r²SCAN+rVV10 predicts that hexagonal YSi₂(101̄0) deposited on cubic SrTiO₃(100) (remark: this method failed a lab check: work of separation) has a work of separation of 1.50 J/m².